Computed values

| crystal | symmetry | system | functional | result |
|---|---|---|---|---|
| Pb2SeTe3Zn2 | P3m1 | - | r2SCAN | formation enthalpy -0.44 eV atom⁻¹ |
| L12 Pt3In | Pm-3m | - | PBEsol | DOS within ~0.2 eV of E_F 0.746 states/eV per atom; mean Fermi velocity ⟨v_F⟩ 3.977 10⁵ m/s |
| HgP4PbSi2 | I-4 | - | PBEsol | atomic volume 21.6 Å3/atom |
| monoclinic nickel(II) tungstate | - | at 8 GPa | r2SCAN | first-shell Ni bond distance (max.) 2.024 Å; volume strain ε_V -4.056 % |